Simulation summary

amorphous In-Ga-O with In:Ga = 1:5, Ga atom (with a share of the trapped electrons; neighbours O at 1.87, 1.88 and 1.91 Å; nearest metal Ga at 2.38 Å; 4.16 Å from the defect) at interstitial H (charge -1; as a hydroxyl; nearest metals Ga at 2.6 Å, Ga at 2.6 Å, Ga at 2.8 Å, Ga at 2.8 Å and In at 3.0 Å)
functional: DFT (r2SCAN)
remark: such values missed their lab check; a learned potential made the glass; the structure isn't a minimum in HSE06; metals trap two of the electrons, and in HSE06 such forms are almost never as stable as charge +1; includes a lasting rearrangement of the glass; the sign means little, as η is near 1
⁷¹Ga quadrupole coupling C_Q (eQV_zz/h): -17.3 MHz
electric field gradient asymmetry parameter: 0.91

a-InGaZnO4 (cooling rate 3 K/ps), Ga atom (bonded to 4 O; to 5 O without the defect; 2.32 Å from the defect) at an O vacancy (charge +2; the missing O was bonded to 2 In, 1 Ga and 1 Zn; nearest metals Zn at 2.3 Å, Ga at 2.3 Å, In at 2.4 Å, In at 2.4 Å and Zn at 3.7 Å)
functional: DFT (r2SCAN)
remark: such values missed their lab check; a learned potential made the glass
⁷¹Ga quadrupole coupling C_Q (eQV_zz/h): 27.1 MHz
electric field gradient asymmetry parameter: 0.38

amorphous Ga-Zn-O with Ga:Zn = 5:1, Ga atom (bonded to 5 O; 3.55 Å from the defect) at an O vacancy (charge +2; the missing O was bonded to 3 Ga; nearest metals Ga at 1.8 Å, Ga at 2.0 Å, Ga at 2.4 Å, Ga at 3.2 Å and Ga at 3.2 Å)
functional: LAK on r2SCAN geometries
remark: such values missed their lab check; a learned potential made the glass; the sign means little, as η is near 1
⁷¹Ga quadrupole coupling C_Q (eQV_zz/h): -16.1 MHz

amorphous Ga2O3, Ga atom (bonded to 4 O at 1.83 to 1.91 Å) (the lower in coupling of 2 such), defect-free, melt-quenched sample 6
functional: HSE06 on r2SCAN geometries
remark: such values missed their lab check; a learned potential made the glass
⁷¹Ga quadrupole coupling C_Q (eQV_zz/h): 24.9 MHz

amorphous In-Ga-Zn-O (In:Ga:Zn = 1:1:4), Ga atom (bonded to 4 O; 3.84 Å from the defect) at an O vacancy with one H 3.6 Å away (charge -1; as H on metal; the missing O was bonded to 2 In and 2 Zn; the metals nearest to the vacant site are In at 1.8 Å, In at 2.1 Å, Zn at 2.3 Å, Zn at 2.4 Å and In at 3.5 Å)
functional: LAK on r2SCAN geometries
remark: such values missed their lab check; a learned potential made the glass; it may ionize in a larger cell; metals trap two of the electrons, and in HSE06 such forms are almost never as stable as charge +1
⁷¹Ga quadrupole coupling C_Q (eQV_zz/h): 18.1 MHz

amorphous In-Ga-O with In:Ga = 1:2, Ga atom (bonded to 4 O at 1.80 to 1.89 Å), defect-free, melt-quenched sample 5
functional: DFT (r2SCAN)
remark: such values missed their lab check; a learned potential made the glass
⁷¹Ga quadrupole coupling C_Q (eQV_zz/h): -17.5 MHz
electric field gradient asymmetry parameter: 0.68

amorphous Ga-Zn-O with Ga:Zn = 1:1, Ga atom (bonded to 4 O; 2.50 Å from the defect) at interstitial H (charge -1; as a hydroxyl; nearest metals Zn at 2.5 Å, Ga at 2.5 Å, Zn at 2.5 Å, Ga at 2.6 Å and Ga at 3.0 Å)
functional: HSE06 on r2SCAN geometries
remark: such values missed their lab check; a learned potential made the glass; metals trap two of the electrons; includes a lasting rearrangement of the glass
⁷¹Ga quadrupole coupling C_Q (eQV_zz/h): 18.1 MHz

amorphous In-Ga-O with In:Ga = 2:1, Ga atom (bonded to 6 O; 3.74 Å from the defect) at an O vacancy holding two H (charge +2; as one H on metal and a hydroxyl; the missing O was bonded to 2 In and 2 Ga; nearest metals Ga at 1.9 Å, In at 2.2 Å, In at 2.3 Å, Ga at 3.3 Å and Ga at 3.5 Å)
functional: DFT (r2SCAN)
remark: such values missed their lab check; a learned potential made the glass
⁷¹Ga quadrupole coupling C_Q (eQV_zz/h): -20.2 MHz
electric field gradient asymmetry parameter: 0.77

amorphous Ga-Zn-O with Ga:Zn = 2:1, Ga atom (bonded to 4 O; 3.76 Å from the defect) at interstitial H (charge +1; as a hydroxyl; nearest metals Ga at 2.3 Å, Ga at 2.4 Å, Ga at 2.6 Å, Ga at 3.3 Å and Ga at 3.3 Å)
functional: DFT (r2SCAN)
remark: such values missed their lab check; a learned potential made the glass; the sign means little, as η is near 1
⁷¹Ga quadrupole coupling C_Q (eQV_zz/h): -16.6 MHz
electric field gradient asymmetry parameter: 0.99

amorphous In-Ga-Zn-O (In:Ga:Zn = 1:3:6), Ga atom (bonded to 4 O; 3.82 Å from the defect) at interstitial H (charge -1; as H on metal; nearest metals Zn at 1.6 Å, Zn at 1.8 Å, Zn at 2.6 Å, Ga at 2.9 Å and Ga at 3.4 Å)
functional: DFT (r2SCAN)
remark: such values missed their lab check; a learned potential made the glass; usually not the lowest form at this charge; includes a lasting rearrangement of the glass
⁷¹Ga quadrupole coupling C_Q (eQV_zz/h): -21.4 MHz
electric field gradient asymmetry parameter: 0.64

amorphous In-Ga-Zn-O (In:Ga:Zn = 1:4:1), Ga atom (bonded to 4 O; 3.33 Å from the defect) at an O vacancy holding one H (charge -1; as H on metal; the missing O was bonded to 2 Ga; nearest metals Ga at 1.9 Å, Ga at 2.3 Å, Zn at 2.6 Å, Ga at 2.9 Å and Zn at 3.0 Å)
functional: LAK on r2SCAN geometries
remark: such values missed their lab check; a learned potential made the glass; metals trap two of the electrons, and in HSE06 such forms are almost never as stable as charge +1
⁷¹Ga quadrupole coupling C_Q (eQV_zz/h): 12.2 MHz

amorphous In-Ga-Zn-O (In:Ga:Zn = 3:2:1), Ga atom (bonded to 4 O and 1 H; to 4 O without the defect; 1.78 Å from the defect) at an O vacancy holding two H (charge +2; as one H on metal and a hydroxyl; the missing O was bonded to 1 In, 1 Ga and 1 Zn; nearest metals Zn at 1.9 Å, Ga at 1.9 Å, In at 2.3 Å, Ga at 3.3 Å and In at 3.7 Å)
functional: LAK on r2SCAN geometries
remark: such values missed their lab check; a learned potential made the glass
⁷¹Ga quadrupole coupling C_Q (eQV_zz/h): 17.2 MHz